Crystal	Space group	Case	Method	Remark	Result
BaSr2CoO5	I4/mcm, tetragonal	-	r2SCAN+U	-	total magnetic moment per atom 0.0 Bohr magnetons per atom
MnInAlSe4	I-4, tetragonal	-	r2SCAN+rVV10 and HSE06	-	max. polar LO freq. 384 cm^-1
sinoite (disilicon dinitride oxide)	-	mobile electrons	HSE06 + SOC	-	highest power factor normalised by the relaxation time at 300 K 2.8 ×10¹⁰ W/(m K² s); highest power factor normalised by the relaxation time at 600 K 7.8 ×10¹⁰ W/(m K² s); highest power factor normalised by the relaxation time at 900 K 14 ×10¹⁰ W/(m K² s)
SrAg2SnSe2S2	C2	-	r2SCAN+rVV10	-	average phonon frequency of the Ag atoms 77 cm^-1; average phonon frequency of the Sr atoms 82 cm^-1; average phonon frequency of the Sn atoms 146 cm^-1; average phonon frequency of the Se atoms 133 cm^-1; average phonon frequency of the S atoms 218 cm^-1
DyCl3	Cmcm	at 300 K	r2SCAN+rVV10	-	cubic force at classical thermal amplitudes (% of harmonic) 17; percentage of the inverse lifetime of heat-carrying phonons due to four-phonon collisions 7; tunnelling contribution as a percentage of thermal conductivity 4
RbSn2(PO4)3	R-3	electrons	r2SCAN + SOC	-	Seebeck coefficient α for a doping density of 1e+18/cm³ at 900 K -554 μV/K; Seebeck coefficient α for a doping density of 1e+19/cm³ at 900 K -357 μV/K; Seebeck coefficient α for a doping density of 1e+20/cm³ at 900 K -172 μV/K
Pd5SnSi	P4/mmm, tetragonal	-	PBEsol + SOC	-	phonon energy at 50% accumulation of the 77 K electrical resistivity 10 meV
Ca3Cu2Zn2P4	P-3m1, trigonal	hole transport	r2SCAN + SOC	The undoped crystal's own electrons and holes change the coefficient by 10 μV/K or more up to 10¹⁸ per cm³ at 300 K, up to 10¹⁹ at 600 K and up to 10²⁰ at 900 K, and the second set's often at heavier doping and lower temperature too. Those values hang on the gap, and on giving electrons and holes the same relaxation time. r2SCAN usually makes a gap too narrow. HSE06 gives these bands a gap of 0.64 eV	Seebeck coefficient α for a doping density of 1e+18/cm³ at 300 K 279 μV/K; Seebeck coefficient α for a doping density of 1e+19/cm³ at 300 K 239 μV/K; Seebeck coefficient α for a doping density of 1e+20/cm³ at 300 K 76 μV/K